Simulation summary

Calculations on YMnTiSn2 (I-4m2) with PBEsol (remark: doubtful) yield a net moment of 0.29 μB per atom.

Calculations on CoAlSn (I4mm) with PBEsol+DMFT yield a largest lasting moment of a d shell in the paramagnet of 0.130 μB, a largest instantaneous moment of a d shell of 1.351 μB and a mass enhancement of the quasiparticles of 1.274.

Calculations on VMnPd6 (P4/mmm) with PBEsol yield a transverse speed of sound in a polycrystal of 2.822 km/s and an elastic Debye temperature of 388.5 K.

Calculations on ordered CdS0.2Se0.2Te0.6 (R3m, no. 160) (R3m site ordering, fraction of unlike pairs = 14%) with vdW-DF yield a calculated band gap of 0.25 eV.

Calculations on Cs3Na6SbAs2O12 (I222, no. 23) with r2SCAN yield a volume of 17.2 Å³ per atom.

Calculations on Rb2CuMnCl6 (P-3m1, no. 164) with PBEsol+SOC yield a density of states within about 0.2 eV of the Fermi level of 0.475 states/eV per atom, a largest spin moment on one atom of 4.121 μB and a largest orbital moment on one atom, in size of 0.047 μB.

With PBEsol, we obtain for Fe5Co5PtNi (Imm2) (+0.5% biaxial strain in the (001) plane) a density of states within about 0.4 eV of the Fermi level of 0.865 states/eV per atom, a spin polarisation near the Fermi level of -59.29 %, a largest spin moment on one atom of 2.879 μB, an energy relative to the unstrained cell of 0.184 meV/atom and a mean in-plane stress, positive in tension of 0.508 GPa.

With PET-OMAD-S (machine-learned potential), we obtain for In3AlGaP2As3 (Pm) (-1.6% uniaxial strain along [001]) an energy relative to the unstrained cell of 1.997 meV/atom and a uniaxial stress, positive in tension of -1.605 GPa.

Calculations on V2Fe2PtNi3 (I4mm, no. 107) (with the lattice vectors of Mn2Fe2PtNi3) with LDA yield a net moment of 0.70 μB per atom.

Calculations on K2GeI6 (I4/m) with PBEsol+D3 yield an energy of formation of -1.28 eV per atom.

With PBEsol, we obtain for LaSeH (P-6m2, no. 187) (with the lattice vectors of LuSeH) an onset of strong absorption (10 per μm) of 2.986 eV, a reflectance at 589 nm of 31.28 %, a refractive index at 589 nm of 3.538, an extinction coefficient at 589 nm of 0.011, a refractive index at 193 nm of 1.854 and an extinction coefficient at 193 nm of 1.605.

Calculations on Mg2AuInS4 (Fmm2, no. 42) with PBEsol yield a volume of 23.0 Å³ per atom.